Simulation summary

We ran r2SCAN on r2SCAN+rVV10 geometries on O-doped 2H-MoSe<sub>2</sub> (P63/mmc) with 1% of Se sites substituted (3.2×10²⁰ cm⁻³) (bulk layered crystal, periodic array of neutral dopants, at the undoped r2SCAN+rVV10 lattice, no spin-orbit coupling) (remark: not checked against measurements) and found that its host-band free-carrier density normalised to the dopant density is 0.00.